Computed values

formula & system & method & remark & ΔV at D/ε$_{0}$ = 2 V/nm [mV] \\
\hline
CuInP2S6-type monolayer of CuInP2Se6 in its polar form & the polar form is taken with its dipole pointing up, in an applied vertical field D/ε0, positive upward, atoms held fixed, steps are vacuum above minus below, without the applied field's own drop & PBEsol & not checked against measurements & 1428.6 \\